First-principles data

La3NiIn (space group C2/m) was studied in r2SCAN meta-GGA, where its permittivity at 633 nm (ε1) equals -3.4 and its permittivity at 633 nm (ε2) equals 23.
CoMoTeO6 (space group P21212) was studied in r2SCAN+U+rVV10, where its electrons per atom (filled shells, Te 5p) equals 1.8, its band centre from the valence band top (filled shells, Te 5p) equals -4.73 eV, its electrons per atom (filled shells, O 2p) equals 4.9 and its band centre from the valence band top (filled shells, O 2p) equals -3.27 eV.
Within r2SCAN meta-GGA, Hf2Rh3Zn2 (space group C2/m) is found to have a states at the Fermi level of 0.37 per eV per atom.
Y5HfRh6 (space group Immm) was studied in r2SCAN meta-GGA, where its states at the Fermi level equals 0.52 per eV per atom.